- rutile GeO2, Ga-As pair (Ga_Ge–As_Ge), charge 0, atom: As with 6 O at 1.80 to 1.87 Å, part of the defect: DFT-r2SCAN ground-state Bader charge of As 2.80 e
- bond cleavage in CH3CH(CH3)OH* to yield CH3CH(CH2)OH* and H* on Ru(0001) with an acetylacetonate adlayer of 2.5 ligands nm⁻², 1.59 nm² cell, acac: acetylacetonate: rev-vdW-DF2 (remark: this method missed its lab check on clean surfaces' barriers; any barrier to entering the layer is left out) transition-state energy relative to the gas-phase reactant 0.06 eV
- W(110) (clean surface), C atom (bonded to 3 H and C) of intact adsorbed EtI, surface concentration Γ = 0.88 nm⁻²: RPBE ΔSCF on r2SCAN+rVV10 geometries (remark: its lab check passed, but had no case like this; at best metastable, as a reacted form is lower) C 1s core-level binding energy relative to E_F (calibrated against one experimental peak) 284.92 eV
- a-InGaZnO (In:Ga:Zn = 3:1:2), O atom (bonded to 3 In; 3.45 Å from the defect) at interstitial H (charge -1; as a hydroxyl; nearest metals Ga at 2.3 Å, Zn at 2.6 Å, In at 2.7 Å, Ga at 2.8 Å and In at 2.8 Å): DFT-r2SCAN (remark: not checked against measurements; a learned potential made the glass; it may ionize in a larger cell; metals trap two of the electrons, and in HSE06 such forms are almost never as stable as charge +1; without the cell's charged background, about 0.2 eV higher per unit of positive charge; with the core hole its sign may differ) initial-state O 1s core-level binding energy shift relative to the O average in the defect-free film -0.25 eV, defect-induced initial-state shift in the O 1s binding energy of the same atom 0.10 eV
- bare Pd(111), C atom (in C3H9Si; bonded to 3 H and Si; one of 3 alike) of reacted SiHMe3 (split into C3H9Si (on Pd) and H (on Pd)), coverage 0.95 per nm²: r2SCAN+rVV10 (remark: other products may be lower) minimum C–H bond length 1.09 Å, longest C–H bond 1.10 Å, C–Si bond length 1.88 Å, vertical offset Δz from the highest non-H atom of the pre-adsorption surface 3.0 Å
- Mo(PF3)6* → Mo(PF3)5* + PF3* step on Si-terminated tetragonal-phase MoSi2(112) at an Cl pre-coverage of 2.4 nm⁻², 1.65 nm² of surface per periodic cell: harmonic transition-state theory on RPBE//rev-vdW-DF2 (remark: may be too fast, as any rise to the separated fragments isn't counted) log₁₀ of the reaction probability per gas-surface collision at 300 °C, without blocking by the layer -22.9
- HfS2 under HfSSe (Se-Hf-S from the bottom), AbC AcB-stacked bilayer, stacking notation starts at the bottom, capitals mark anions, common in-plane lattice imposed on the layers: DFT (LDA) (remark: not checked against measurements) computed VBM–CBM gap 0.39 eV
- aq. reaction producing SiHF(CH3)2 + SiH3(OH) from SiH(CH3)2(OSiH3) + HF, un-ionized molecules at 1 M in pure water, without explicit solvation: PBE0-D3(BJ)/SMD//B3LYP-D4 (remark: checked against only a few measurements; the continuum hydrates HF too weakly) Gibbs free energy of reaction at 25 °C -31.1 kJ mol⁻¹
- HfZrO4 (Pc), Sc on Hf's site next to Ti on Hf's site, polar orthorhombic phase, Hf and Zr in alternate (001) planes, charge 0, spin 1/2, about C1 symmetry, nucleus: Zr with 7 O at 2.02 to 2.29 Å, 2.28 Å from the atom with the most spin: r2SCAN on HSE06 geometries (remark: hardly checked against measurements for such a metal; a lower, rearranged state exists; the isotropic part lacks core polarization; in a test radical the isotropic part was over 25% off the all-electron value) ⁹¹Zr anisotropic hyperfine coupling constant b (A∥ = a + 2b) -0.43 MHz
- clean GaN(10-10) surface, O atom (in O4Ru; bonded to Ru, and to N of the surface) of reacted RuO4 (split into O3Ru (on Ga and N) and O (on Ga)), surface concentration Γ = 1.01 nm⁻²: r2SCAN+rVV10 (remark: other products may be lower) O–Ru bond length 1.89 Å, adsorbate–surface O–N bond length 1.45 Å, vertical offset Δz from the highest non-H atom of the pre-adsorption surface 1.1 Å
- hydroxylated wurtzite ZnO(0001) with a bridging OH density of 5.6 × 10¹⁴ cm⁻², O atom (in C2H5O; bonded to C, and to 3 Zn of the surface) of the adsorbed product of the step OH* + EtOH → OEt* + H2O, surface concentration Γ = 0.92 nm⁻²: r2SCAN ΔSCF on r2SCAN+rVV10 geometries (remark: not checked against measurements; the slab has an unscreened polarization field; the product may have lower forms) ΔBE of O 1s vs. O bonded to H and C in gas-phase C2H5OH -4.52 eV, initial-state part of the O 1s shift (relative to O bonded to H and C in gaseous EtOH) -1.56 eV, final-state (screening) part of the O 1s shift (relative to O bonded to H and C in gaseous EtOH) -2.96 eV
- Y2O3(111) (bixbyite, Ia-3, clean surface), etch step *Y + *OH + HBr(g) → *Y-Br + H2O(g) (HBr turning OH into H2O; once the site has reacted with 1 HBr), computational cell spanning 1.94 nm² in the surface plane: r2SCAN+rVV10 (remark: charges from the smooth valence density) transition-state Bader charge q of the reacting oxygen atom -1.37 e, transition-state Bader charge q of the reacting bromine atom -0.46 e, transition-state Bader charge q of the reacting hydrogen atom 0.35 e